Within GGA-PBE, a neutral vacancy on the Hf sublattice (V<sub>Hf</sub>) in HfZr<sub>3</sub>CN<sub>3</sub> (R3m, No. 160) (supercell of 32 atoms) is found to have a density of electronic states g(E) within roughly 0.4 eV on either side of the Fermi level of 0.231 states/eV per atom. Within LAK, As substituting for Sn in hexagonal diamond Sn (P63/mmc) (25% As) (remark: doubtful) is found to have a density of electronic states g(E) within roughly 0.4 eV on either side of the Fermi level of 0.325 states/eV per atom. Within WC, CoWP (Pnma, No. 62) is found to have a density of electronic states g(E) within roughly 0.4 eV on either side of the Fermi level of 0.635 states/eV per atom. TaRe (Cmmm) was studied in r²SCAN, where its density of electronic states g(E) within roughly 0.4 eV on either side of the Fermi level equals 0.503 states/eV per atom. Within r²SCAN, LaAl<sub>2</sub>Ge<sub>2</sub> (P-3m1, No. 164) ((0001) biaxial strain, ε<sub>∥</sub> = -1.5%) is found to have a density of electronic states g(E) within roughly 0.4 eV on either side of the Fermi level of 0.331 states/eV per atom. Within vdW-DF-C09, a neutral Ag antisite on the Y site (Ag<sub>Y</sub>) in MgYAg (P31m, No. 157) (supercell of 27 atoms) is found to have a density of electronic states g(E) within roughly 0.4 eV on either side of the Fermi level of 0.800 states/eV per atom. N substituting for O in O1-CoO2 (P-3m1) (1 in 18) was studied in rev-vdW-DF2, where its density of electronic states g(E) within roughly 0.4 eV on either side of the Fermi level equals 0.871 states/eV per atom, its DOS spin polarization near E<sub>F</sub> equals -33.86 %, its total magnetization of the cell equals 5.811 μB and its maximum atom-resolved spin moment equals 0.563 μB. Within DFT-LDA, Ta substituting for Hf in HfNbO4 (P-4m2) (1 in 4) (remark: doubtful) is found to have a density of electronic states g(E) within roughly 0.4 eV on either side of the Fermi level of 0.626 states/eV per atom. Within WC, Si<sub>5</sub>C (I-4m2, No. 119) is found to have a density of electronic states g(E) within roughly 0.4 eV on either side of the Fermi level of 0.104 states/eV per atom. A neutral vacancy on the Mo sublattice (V<sub>Mo</sub>) (12-fold site) in Mo<sub>5</sub>As<sub>4</sub> (I4/m, No. 87) (supercell of 27 atoms) was studied in GGA-PBEsol, where its density of electronic states g(E) within roughly 0.4 eV on either side of the Fermi level equals 0.584 states/eV per atom. Within GGA-PBE, TaSi<sub>4</sub>C<sub>5</sub> (P3m1, No. 156) is found to have a density of electronic states g(E) within roughly 0.4 eV on either side of the Fermi level of 0.219 states/eV per atom. Within GGA-PBE, ordered Zr<sub>0.5</sub>Ti<sub>0.5</sub>N (R-3m, No. 166) is found to have a density of electronic states g(E) within roughly 0.4 eV on either side of the Fermi level of 0.411 states/eV per atom. A B-for-Cu substitution (site 3 of 3) in hexagonal CuO (P6<sub>3</sub>mc) (1 in every 18 substituted) was studied in AM05, where its density of electronic states g(E) within roughly 0.4 eV on either side of the Fermi level equals 1.017 states/eV per atom, its DOS spin polarization near E<sub>F</sub> equals -8.78 %, its total magnetization of the cell equals 3.418 μB and its maximum atom-resolved spin moment equals 0.242 μB. Within GGA-PBEsol, ordered Zr<sub>0.5</sub>Ti<sub>0.5</sub>Si (Pmn2<sub>1</sub>, No. 31) is found to have a density of electronic states g(E) within roughly 0.4 eV on either side of the Fermi level of 0.380 states/eV per atom. Within r²SCAN, hP12-WB2 (P63/mmc) is found to have a density of electronic states g(E) within roughly 0.4 eV on either side of the Fermi level of 0.259 states/eV per atom. ordered Hf<sub>0.5</sub>Zr<sub>3.5</sub>CN<sub>3</sub> (Pm, No. 6) was studied in DFT-LDA, where its density of electronic states g(E) within roughly 0.4 eV on either side of the Fermi level equals 0.285 states/eV per atom.